Simulation summary

PBEsol gives the point defect F_{N} (next to 6 Nb) in hexagonal ZrNb3N4 (P-6m2) (site fraction 1/16) a density of states within about 0.4 eV of the Fermi level of 0.321 states/eV per atom.
rVV10 predicts that the neutral point defect Va_{In} (site 2 of 2) in tetragonal MoPt12In3 (P4/mmm) (32-atom supercell) has a density of states within about 0.4 eV of the Fermi level of 0.791 states/eV per atom.
r2SCAN-L predicts that orthorhombic TaPd2 (Immm) has a density of states within about 0.4 eV of the Fermi level of 0.587 states/eV per atom.
r2SCAN-L gives the point defect Bi_{Ti} in tetragonal K2TiNbO6 (P4mm) (site fraction 1/4) a density of states within about 0.4 eV of the Fermi level of 0.414 states/eV per atom, a net spin moment of the cell of 0.000 μB and a largest spin moment on one atom of 0.000 μB.
mBEEF gives orthorhombic dicobalt silicide a density of states within about 0.4 eV of the Fermi level of 0.637 states/eV per atom, a spin polarisation near the Fermi level of -15.76 % and a largest spin moment on one atom of 1.036 μB.
v2-sregTM predicts that monoclinic WPt4Cu3 (C2/m) has a density of states within about 0.4 eV of the Fermi level of 0.570 states/eV per atom.
HSE06 predicts that the point defect Tl_{Sn} in alpha-tin(II) oxide (P4/nmm) (site fraction 1/16) has a density of states within about 0.4 eV of the Fermi level of 0.067 states/eV per atom.
HSE12s gives a neutral Hf-on-Al antisite in HfFePtAl (F-43m) (32-atom cell) a density of states within about 0.4 eV of the Fermi level of 0.420 states/eV per atom, a spin polarisation near the Fermi level of -44.16 %, a net spin moment of the cell of 23.79 μB and a largest spin moment on one atom of 3.208 μB.
HSE06 gives MnFe3B4 (Pmm2) a density of states within about 0.4 eV of the Fermi level of 0.234 states/eV per atom, a spin polarisation near the Fermi level of -24.78 % and a largest spin moment on one atom of 2.956 μB.
r2SCAN-L gives a neutral Ag vacancy (next to 2 Ag and 10 Au) in Au7Ag5 (C2/m) (36-atom cell) a density of states within about 0.4 eV of the Fermi level of 0.261 states/eV per atom.
PBEsol predicts that Cu substituting for Fe in Fe2Ni7 (P-62m) (1 in 6) has a density of states within about 0.4 eV of the Fermi level of 1.152 states/eV per atom, a spin polarisation near the Fermi level of -49.83 %, a net spin moment of the cell of 25.74 μB and a largest spin moment on one atom of 2.681 μB.
HSE06 gives the point defect Bi_{Ti} (site 2 of 5) in trigonal Ti5V3Al2N6 (P3m1) (with 5% bismuth) a density of states within about 0.4 eV of the Fermi level of 0.336 states/eV per atom.
SCAN+rVV10 predicts that a neutral Ru vacancy in NbRu2Fe (Fm-3m) (32-atom cell) has a density of states within about 0.4 eV of the Fermi level of 0.501 states/eV per atom, a spin polarisation near the Fermi level of -23.78 %, a net spin moment of the cell of 36.4 μB and a largest spin moment on one atom of 3.464 μB.
PBEsol gives Hf substituting for Sc (12-fold site) in Sc4O (Pm-3m) (1 in 32) a density of states within about 0.4 eV of the Fermi level of 1.343 states/eV per atom.
r2SCAN+D3(BJ) predicts that orthorhombic AlInCu (Ima2) has a density of states within about 0.4 eV of the Fermi level of 0.332 states/eV per atom.
PBEsol predicts that the point defect Si_{Al} (2-fold site) in tetragonal RuAl5 (I4/mcm) (with 10% silicon) has a density of states within about 0.4 eV of the Fermi level of 0.389 states/eV per atom.
TPSS predicts that the neutral point defect Al_{Ga} in trigonal RuGa2Al6 (P31m) (27-atom supercell) has a density of states within about 0.4 eV of the Fermi level of 0.292 states/eV per atom.
PBEsol predicts that La2Co3RhPt6 (C2/m) (remark: not the ground state) has a density of states within about 0.4 eV of the Fermi level of 1.097 states/eV per atom, a spin polarisation near the Fermi level of -34.59 %, a shear modulus (Hill average) of 72.01 GPa, a Young's modulus (Hill average) of 189.7 GPa, a largest spin moment on one atom of 1.594 μB and an energy of mixing from LaRh2Pt3 and LaCo2Pt3 in the Cmmm structure of 10.65 meV/atom.
r2SCAN+rVV10+SOC predicts that the point defect W_{Si} (next to 6 Co and 3 Ti) in trigonal TiCoSi (P31m) (site fraction 1/9) has a density of states within about 0.4 eV of the Fermi level of 0.692 states/eV per atom.
r2SCAN predicts that the neutral point defect Va_{Al} (5-fold site) in tetragonal CaPtPdAl2 (P4/nmm) (30-atom supercell) has a density of states within about 0.4 eV of the Fermi level of 0.420 states/eV per atom.
PBEsol predicts that the neutral point defect Co_{Al} (site 3 of 3) in tetragonal Co4PtAl5 (P4/mmm) (40-atom supercell) has a density of states within about 0.4 eV of the Fermi level of 0.527 states/eV per atom, a spin polarisation near the Fermi level of -12.27 %, a net spin moment of the cell of 3.561 μB and a largest spin moment on one atom of 1.660 μB.
r2SCAN gives trigonal SnMoSe3Te (P3m1) a density of states within about 0.4 eV of the Fermi level of 0.179 states/eV per atom.
HISS gives Ga substituting for Sn in LaRhSn (P31m) (1 in 9) a density of states within about 0.4 eV of the Fermi level of 0.477 states/eV per atom.
HSE06 predicts that the point defect Dy_{Y} in cubic yttrium hexaboride (YB6) (Pm-3m) (site fraction 1/8) has a density of states within about 0.4 eV of the Fermi level of 0.128 states/eV per atom, a spin polarisation near the Fermi level of -17.43 %, a net spin moment of the cell of 4.213 μB and a largest spin moment on one atom of 4.220 μB.